Task: estimate the DD-RSH-CAM result for interstitial Mn in 1T-HfS2 (P-3m1) (remark: this charge state isn't settled).
Answer: r$_{min}$(Mn–S), charge state q = +2 2.56 Å